DFT results

* low-density amorphous InGaZnO4 (5.53 g/cm³), 12 O atoms (those within 4 Å of the defect) at interstitial H (charge -1; as H on metal; nearest metals Zn at 1.7 Å, Zn at 1.9 Å, Zn at 2.1 Å, Ga at 2.7 Å and Zn at 2.7 Å): DFT (r2SCAN) (remark: not checked against measurements; a learned potential made the glass; usually not the lowest form at this charge; without the cell's charged background, about 0.2 eV higher per unit of positive charge) mean O 1s binding energy shift in the initial-state approximation, relative to the same atoms without the defect -0.23 eV